Compound; Space group; Case; Method; Calculated VBM–CBM gap [eV]; expt.
rhombohedral GaAlB2N4; R3m; biaxially strained by +2% in the (0001) plane, cell otherwise fixed; r²SCAN50; 7.06; -
zincite (zinc monoxide); -; -; TASK; 2.13; band gap = 3.2 eV (300 K)
tetragonal SrCaS2; P4/mmm; -1.5% (001) biaxial strain; r²SCAN+D3(BJ); 2.73; -
Sr2PI; P-3m1; -; DFT-LDA; 1.38; -